{"formula": "YAgTeSe", "sg": "Cmm2", "case": "at 300 K", "xc": "r²SCAN+rVV10", "frequency below which phonons contribute 50% of κ_L in 100 nm grains [cm^-1]": 39, "frequency below which phonons contribute 90% of κ_L in 100 nm grains [cm^-1]": 161}